First-principles data

SnGeO4, (100) film, about 10 Å thick ({110} on the underlying tetragonal axes) | DFT (PBEsol) | electron affinity 7.12 eV
beta-NaS (P6$_{3}$/mmc), (11$\bar{2}$0) surface plane, thickness t = 6.7 Å | DFT (PBE) | electron affinity 2.59 eV